According to r²SCAN, CaOsO2Se (space group P4/mmm) (at 9 GPa) (remark: doubtful) has a DOS within ~0.2 eV of E_F of 0.424 states/eV per atom.

At the PBEsol level, dicobalt silicide (space group P63/mmc) shows a DOS within ~0.2 eV of E_F of 0.849 states/eV per atom.